Computed values

Formula & Symmetry & Functional & B$_{0}$ [GPa] \\
\hline
HgZn$_{4}$SSe$_{4}$ & #119 & DFT-PBEsol & 64 \\
V$_{5}$Al & #65 & DFT-HSE06 & 186 \\
GeSeS & #10 & DFT (LDA) & 42 \\
Zr$_{3}$GeO$_{8}$ & #12 & DFT-PBEsol & 209 \\